Computed values

PBE+D3(BJ) run on monoclinic SnPtSe₄ in P2/m, isolated sheet, layer number N = 1 finished: mean distance to the nearest neighbour = 2.558 Å, height between the outermost atoms = 3.038 Å, lattice constant a = 3.767 Å, lattice constant b = 6.507 Å
DFT (PBE) run on (110) tetragonal MoCu₂Al surface in P4/mmm, 7.9 Å thick film finished: mean distance to the nearest neighbour = 2.511 Å, distance between the film's outermost nuclei = 6.396 Å, shortest distance between two atoms = 2.478 Å
DFT (PBEsol) run on (110) cubic PtInGa surface in F-43m, 6.5 Å thick film finished: mean distance to the nearest neighbour = 2.616 Å, distance between the film's outermost nuclei = 4.792 Å, shortest distance between two atoms = 2.529 Å
PBE+D3(BJ) run on orthorhombic SnO in Pmn2₁, isolated sheet, layer number N = 1 finished: mean distance to the nearest neighbour = 2.148 Å, height between the outermost atoms = 2.667 Å, lattice constant a = 3.387 Å, lattice constant b = 3.905 Å
DFT (PBE) run on SnF2 in P41212, (001) surface, 15.0 Å film finished: mean distance to the nearest neighbour = 2.129 Å, distance between the film's outermost nuclei = 12.22 Å, shortest distance between two atoms = 2.087 Å
DFT (PBEsol) run on (001) orthorhombic WMo₂Si₆ surface in C222, 6.6 Å thick film finished: mean distance to the nearest neighbour = 2.522 Å, distance between the film's outermost nuclei = 4.469 Å, shortest distance between two atoms = 2.443 Å
DFT (PBEsol) run on wurtzite ZnSe in P63mc, (10-10) surface, 10.4 Å film finished: mean distance to the nearest neighbour = 2.390 Å, distance between the film's outermost nuclei = 8.467 Å, shortest distance between two atoms = 2.324 Å
r2SCAN meta-GGA run on (010) monoclinic Cu₂GeS₃ surface, 5.6 Å thick film finished: mean distance to the nearest neighbour = 2.218 Å, distance between the film's outermost nuclei = 4.239 Å, shortest distance between two atoms = 2.176 Å
r2SCAN meta-GGA run on Ga3AlN2P2 in Cm, (010) surface, 8.8 Å film finished: mean distance to the nearest neighbour = 2.005 Å, distance between the film's outermost nuclei = 7.854 Å, shortest distance between two atoms = 1.790 Å
r2SCAN meta-GGA run on (10-10) wurtzite CdTe surface, 11.9 Å thick film finished: mean distance to the nearest neighbour = 2.791 Å, distance between the film's outermost nuclei = 9.905 Å, shortest distance between two atoms = 2.719 Å
DFT (PBE) run on Fe2Co2Ni in C2/m, (001) surface, 16.4 Å film finished: mean distance to the nearest neighbour = 2.461 Å, distance between the film's outermost nuclei = 15.08 Å, shortest distance between two atoms = 2.449 Å
DFT (PBEsol) run on Pt5NiSi3 in Amm2, (010) surface, 11.3 Å film finished: mean distance to the nearest neighbour = 2.371 Å, distance between the film's outermost nuclei = 9.579 Å, shortest distance between two atoms = 2.297 Å